Computed values

When Pm on Ba's site in BaZnAsF (P4/nmm) is calculated with HSE (remark: 4f levels left out), the transition level above valence band (+1/0) is 0.99 eV and the transition level below conduction band (+1/0) is 0.01 eV.

We ran r2SCAN with HSE06 band edges on the barium vacancy in orthorhombic Be2BaSi2O7 (No. 31) and found that its transition level above valence band (-1/-2) is 2.29 eV and its transition level below conduction band (-1/-2) is 5.34 eV.

When zinc-site aluminum in wurtzite-stannite ZnAg2SiS4 is calculated with DD-RSH-CAM (remark: further charges may be stable), the transition level above valence band (+1/-1) is 2.93 eV and the transition level below conduction band (+1/-1) is 0.13 eV.

We ran r2SCAN with HSE06 band edges on fluorine-site oxygen in orthorhombic ZnAgNaF4 (No. 74) (Wyckoff position 8h (0, 0.05, 0.24)) (remark: further charges may be stable) and found that its transition level above valence band (0/-1) is 1.92 eV and its transition level below conduction band (0/-1) is 1.86 eV.

When N on O's site next to Y on La's site in hexagonal La2O3 (P-3m1) is calculated with HSE (remark: the host may rearrange around N_O–Y_La(+2)), the transition level above valence band (+2/0) is 2.10 eV and the transition level below conduction band (+2/0) is 3.20 eV.

When tellurium-site nitrogen in orthorhombic CuYBaTe3 (No. 63) (4c (0, 0.93, 0.25)) is calculated with HSE, the transition level above valence band (0/-1) is 0.02 eV and the transition level below conduction band (0/-1) is 1.14 eV.

When an oxygen self-interstitial in GaInO3 II is calculated with HSE, the transition level above valence band (+2/+1) is 0.65 eV, the transition level below conduction band (+2/+1) is 2.63 eV, the transition level above valence band (+1/0) is 1.07 eV, the transition level below conduction band (+1/0) is 2.21 eV, the transition level above valence band (0/-2) is 2.74 eV and the transition level below conduction band (0/-2) is 0.54 eV.

We ran r2SCAN with HSE06 band edges on copper-site cobalt in tetragonal Al3CuP2Se2 (No. 115) (remark: further charges may be stable) and found that its transition level above valence band (+1/0) is 1.05 eV and its transition level below conduction band (+1/0) is 0.85 eV.